F on O's site next to Li on Zn's site in InGaZnO4 (P2/m) (with its cations ordered, in its lowest form at each charge) was studied in HSEsol (remark: not checked against measurements), where its (+/0) thermodynamic transition level above the valence band edge equals 0.09 eV, its pressure coefficient of ε(+1/0) − EV equals -19 meV/GPa and its pressure coefficient of EC − ε(+1/0) equals 42 meV/GPa.
Sn_S in free-standing puckered monolayer SnS was studied in r²SCAN+rVV10 + SOC (remark: the same atoms are lower as another defect; an unsure charge correction; such values missed their lab check), where its (2+/+) thermodynamic transition level above the valence band edge equals 0.29 eV, its (2+/+) thermodynamic transition level below the conduction band edge equals 1.49 eV and its absolute (+2/+1) transition level (vacuum level = 0) equals -4.67 eV.
Within hybrid DFT (HSE06), chromium at the silicon position (Cr_Si) in α-quartz SiO₂ (P3₂21, #154) (remark: less sure for a partly filled d or f shell; a charge may not be stable; the carriers may be the host's own; the host's gap may be too narrow; this method missed its lab check) is found to have a (2+/+) thermodynamic transition level above the valence band edge of 0.00 eV and a (2+/+) thermodynamic transition level below the conduction band edge of 7.82 eV.
Within hybrid DFT (HSE06), interstitial F in monoclinic HfO2 (P21/c) (remark: a lower state may be missing; the guest may have taken a host atom's site; the host's gap may be too narrow; this method missed its lab check) is found to have a (+/-) thermodynamic transition level above the valence band edge of 1.80 eV and a (+/-) thermodynamic transition level below the conduction band edge of 3.88 eV.
Interstitial Cu in 3R-MoS2 (R3m) was studied in HSE06 + a hydrogenic model with r²SCAN's band mass (remark: a lower state may be missing; less sure for a partly filled d or f shell; this method missed its lab check), where its (+/0) thermodynamic transition level above the valence band edge equals 1.26 eV and its (+/0) thermodynamic transition level below the conduction band edge equals 0.08 eV.
the Cu adatom defect in free-standing monolayer MoSe₂ (2H phase) was studied in rev-vdW-DF2 (remark: such values missed their lab check), where its (+/0) thermodynamic transition level above the valence band edge equals 0.76 eV, its (+/0) thermodynamic transition level below the conduction band edge equals 0.74 eV, its absolute (+1/0) transition level (vacuum level = 0) equals -4.78 eV, its (0/-) thermodynamic transition level above the valence band edge equals 1.60 eV, its (0/-) thermodynamic transition level below the conduction band edge equals -0.10 eV and its absolute (0/-1) transition level (vacuum level = 0) equals -3.94 eV.
A gold interstitial defect (Auᵢ) in rutile TiO₂ (P4₂/mnm, #136) was studied in r²SCAN with HSE06 band edges (remark: a lower state may be missing; spin-orbit coupling matters here, and is left out; less sure for a partly filled d or f shell; an unsure finite-size correction; the host's gap is unsure), where its (5+/3+) thermodynamic transition level above the valence band edge equals 1.26 eV and its (5+/3+) thermodynamic transition level below the conduction band edge equals 2.12 eV.
the Au adatom on the Se side of free-standing monolayer Janus 2H-WSSe was studied in r²SCAN+rVV10 (remark: such values missed their lab check), where its (+/0) thermodynamic transition level above the valence band edge equals -0.04 eV, its (+/0) thermodynamic transition level below the conduction band edge equals 1.89 eV, its absolute (+1/0) transition level (vacuum level = 0) equals -5.71 eV, its (0/-) thermodynamic transition level above the valence band edge equals 1.43 eV, its (0/-) thermodynamic transition level below the conduction band edge equals 0.42 eV and its absolute (0/-1) transition level (vacuum level = 0) equals -4.24 eV.
a vacancy of B beside a vacancy of N in free-standing monolayer h-BN was studied in hybrid DFT (HSE06) (remark: an unsure charge correction; such values missed their lab check), where its (-/2-) thermodynamic transition level above the valence band edge equals 6.33 eV and its absolute (-1/-2) transition level (vacuum level = 0) equals -0.23 eV.
Interstitial Ta in zinc-blende InP (F-43m) was studied in DD-RSH-CAM (remark: a lower state may be missing; spin-orbit coupling matters here, and is left out; less sure for a partly filled d or f shell; a charge may not be stable; an unsure finite-size correction; this method missed its lab check), where its (5+/4+) thermodynamic transition level above the valence band edge equals 0.24 eV and its (5+/4+) thermodynamic transition level below the conduction band edge equals 1.21 eV.
Within r²SCAN with HSE06 band edges, W on Y's site in YAG (Y3Al5O12) (Ia-3d) (remark: spin-orbit coupling matters here, and is left out; less sure for a partly filled d or f shell; the carriers may be the host's own; a charge may not be stable; the host's gap may be too narrow) is found to have a (0/-) thermodynamic transition level above the valence band edge of 5.89 eV and a (0/-) thermodynamic transition level below the conduction band edge of 0.37 eV.
Within DFT (r2SCAN), an extra Ga atom in amorphous SiBCN with 8% H (mean over cells' lowest sites) (remark: not checked against measurements; the glass is a bond-switching model; the guest binds to a flaw of the glass in some cells) is found to have a (+/0) thermodynamic transition level above the valence band edge of 1.40 eV.
Within PBEsol on r²SCAN geometries, lead interstitial in amorphous InGaZnO₄ (most stable site in each amorphous cell, cell-averaged) (remark: not checked against measurements; a learned potential made the glass; inside a band) is found to have a (4+/2+) thermodynamic transition level above the valence band edge of -0.20 eV.
Within rev-vdW-DF2, Si_Mo point defect in suspended monolayer MoSi₂N₄ (remark: such values missed their lab check) is found to have a (-/2-) thermodynamic transition level above the valence band edge of 1.61 eV, a (-/2-) thermodynamic transition level below the conduction band edge of 0.15 eV and an absolute (-1/-2) transition level (vacuum level = 0) of -3.97 eV.
Within G₀W₀@r²SCAN + r²SCAN relaxation energies, platinum at the yttrium position (Pt_Y) in cubic Y₂O₃ (Wyckoff position 24d, coordinated by 6 O at an average distance of 2.28 Å) (remark: spin-orbit coupling matters here, and is left out; less sure for a partly filled d or f shell; the host's gap may be too narrow; a doubtful quasiparticle; not converged with the cell's size; not checked against measurements) is found to have a (-/3-) thermodynamic transition level above the valence band edge of 4.10 eV.
F on O's site in cubic Sc2O3 (Ia-3) (in its lowest form at each charge) was studied in DD-r²SCAN (remark: not checked against measurements), where its (+/0) thermodynamic transition level above the valence band edge equals 5.90 eV, its pressure coefficient of ε(+1/0) − EV equals 16 meV/GPa and its pressure coefficient of EC − ε(+1/0) equals -8 meV/GPa.
Within PBEsol on r²SCAN geometries, one excess Mo atom in amorphous Si-rich silicon nitride (SiN) hydrogenated to 13 at.% H (most stable site in each amorphous cell, cell-averaged) (remark: not checked against measurements; the glass is a bond-switching model) is found to have a (2+/0) thermodynamic transition level above the valence band edge of 0.57 eV.
Within r²SCAN with HSE06 band edges, phosphorus at the oxygen position (P_O) in B-Ta₂O₅ (8f Wyckoff site, 2 Ta neighbours, mean distance 1.92 Å) (remark: the host's gap is unsure; this method missed its lab check) is found to have a (5+/3+) thermodynamic transition level above the valence band edge of 3.08 eV, a (5+/3+) thermodynamic transition level below the conduction band edge of 1.66 eV, a (3+/-) thermodynamic transition level above the valence band edge of 3.62 eV and a (3+/-) thermodynamic transition level below the conduction band edge of 1.12 eV.
Zn on Si's site in 3C-SiC (F-43m) (in its lowest form at each charge) was studied in DFT (r2SCAN) (remark: not checked against measurements), where its (0/-) thermodynamic transition level above the valence band edge equals 0.57 eV, its pressure coefficient of ε(0/-1) − EV equals 2 meV/GPa and its pressure coefficient of EC − ε(0/-1) equals -5 meV/GPa.
A silicon antisite on the nitrogen site complexed with oxygen at the nitrogen position (Si_N–O_N) in β-Si₃N₄ (ground-state configuration in each charge state) was studied in DFT (r2SCAN) (remark: not checked against measurements), where its (0/-) thermodynamic transition level above the valence band edge equals 3.26 eV, its pressure coefficient of ε(0/-1) − EV equals 37 meV/GPa and its pressure coefficient of EC − ε(0/-1) equals -23 meV/GPa.
Within rev-vdW-DF2, Ti on W's site in free-standing monolayer 2H-WS2 (remark: depends on the cell's size; such values missed their lab check) is found to have a (+/0) thermodynamic transition level above the valence band edge of -0.25 eV, a (+/0) thermodynamic transition level below the conduction band edge of 2.11 eV and an absolute (+1/0) transition level (vacuum level = 0) of -6.18 eV.
Within DD-PBE0 on r²SCAN geometries, an extra Zn atom in amorphous MgAl2O4 (mean over cells' lowest sites) (remark: not checked against measurements; a learned potential made the glass) is found to have a (2+/0) thermodynamic transition level above the valence band edge of 4.88 eV.
Within r²SCAN+rVV10, OH_Se in free-standing monolayer 1T-HfSe₂ (remark: depends on the cell's size; one charge is never the lowest in HSE06 (negative U); such values missed their lab check) is found to have a (0/-) thermodynamic transition level above the valence band edge of 0.85 eV, a (0/-) thermodynamic transition level below the conduction band edge of 0.11 eV and an absolute (0/-1) transition level (vacuum level = 0) of -5.05 eV.
A sodium interstitial defect (Naᵢ) in MgO was studied in HSE06 + a hydrogenic model with r²SCAN's band mass (remark: a lower state may be missing; the host's gap may be too narrow; this method missed its lab check), where its (+/0) thermodynamic transition level above the valence band edge equals 6.49 eV and its (+/0) thermodynamic transition level below the conduction band edge equals 0.05 eV.
Mn_W–H_ad complex in free-standing monolayer 2H-WSe₂ was studied in r²SCAN+rVV10 + SOC (remark: the same atoms are lower as another defect; such values missed their lab check), where its (+/0) thermodynamic transition level above the valence band edge equals 0.06 eV, its (+/0) thermodynamic transition level below the conduction band edge equals 1.36 eV, its absolute (+1/0) transition level (vacuum level = 0) equals -5.03 eV, its (0/-) thermodynamic transition level above the valence band edge equals 0.91 eV, its (0/-) thermodynamic transition level below the conduction band edge equals 0.50 eV and its absolute (0/-1) transition level (vacuum level = 0) equals -4.18 eV.
Within HISS, Mn on La's site in hexagonal La2O3 (P-3m1) (net spin 4 μB at charge 0 and 5 μB at charge -1) (remark: this method missed its lab check) is found to have a (0/-) thermodynamic transition level above the valence band edge of 2.57 eV and a (0/-) thermodynamic transition level below the conduction band edge of 3.32 eV.
interstitial Ca in a-SiCN:H with 39 at.% H (most stable site in each amorphous cell, cell-averaged) was studied in DFT (r2SCAN) (remark: not checked against measurements; the glass is a bond-switching model), where its (2+/0) thermodynamic transition level above the valence band edge equals 1.55 eV.
Within hybrid DFT (HSE06), Ag on Pt's site in free-standing monolayer 1T-PtS2 (remark: the defect holds the carrier little better than the perfect sheet does; such values missed their lab check) is found to have a (-/2-) thermodynamic transition level above the valence band edge of 2.93 eV, a (-/2-) thermodynamic transition level below the conduction band edge of -0.24 eV and an absolute (-1/-2) transition level (vacuum level = 0) of -4.09 eV.
I on Ge's site in diamond-cubic Ge (Fd-3m) was studied in G₀W₀@r²SCAN + r²SCAN relaxation energies (remark: an unsure finite-size correction; spin-orbit coupling matters here, and is left out; not converged with the cell's size; not checked against measurements), where its (+/0) thermodynamic transition level above the valence band edge equals 0.61 eV.
A germanium vacancy (V_Ge) in zincblende Si₀.₅Ge₀.₅ (F4̄3m, #216) (ordered-alloy cell, N↑ − N↓ equivalent to 0 μB with defect charge 0 and 1 μB with defect charge -1) was studied in DD-r²SCAN (remark: the same atoms are lower as another defect; the spin is unsure), where its (0/-) thermodynamic transition level above the valence band edge equals 0.48 eV and its (0/-) thermodynamic transition level below the conduction band edge equals 0.62 eV.
manganese interstitial in amorphous SiO₂ (most stable site in each amorphous cell, cell-averaged) was studied in r²SCAN+rVV10 on r²SCAN geometries (remark: not checked against measurements; a learned potential made the glass), where its (2+/+) thermodynamic transition level above the valence band edge equals 3.05 eV and its (+/0) thermodynamic transition level above the valence band edge equals 3.58 eV.
Within r²SCAN+rVV10, a vacancy of Se beside a vacancy of Se in the same plane in free-standing monolayer GeSe (puckered) (remark: such values missed their lab check) is found to have a (2+/+) thermodynamic transition level above the valence band edge of -0.49 eV, a (2+/+) thermodynamic transition level below the conduction band edge of 2.10 eV, an absolute (+2/+1) transition level (vacuum level = 0) of -5.48 eV, a (-/2-) thermodynamic transition level above the valence band edge of 1.54 eV, a (-/2-) thermodynamic transition level below the conduction band edge of 0.07 eV and an absolute (-1/-2) transition level (vacuum level = 0) of -3.45 eV.